DFT results

Q: What does DFT-LDA give for hexagonal Mg2HgBN3 [No. 194]?
A: The calculated E_gap is 0.00 eV.

Task: estimate the WC result for 2H-SiC [No. 186] (+0.8% equibiaxial strain in (11-20)).
Answer: calculated E_gap 2.11 eV
When unstrained SiC (2H, P63mc) is measured, the band gap is 3.3 eV (298 K, indirect, approximate).